Computed values

crystal	space group	method	remark	enthalpy of mixing ΔH_mix from the C222 end members ZrSi₂O₆ and ZrGe₂O₆ [meV atom⁻¹]
ZrSiGeO₆	P2	B3LYP	doubtful: it includes the strain energy of another functional's geometry	3.832